First-principles data

At the DFT-LDA level, MgCdS2 [P3m1, trigonal] (under biaxial strain of +2% in the (10-10) plane) shows a calculated minimum direct band gap of 1.696 eV.
At the rMS-RPBEl level, C4H5N3O2 [P1] (-1.5% uniaxial strain along [100]) shows a calculated minimum direct band gap of 2.576 eV.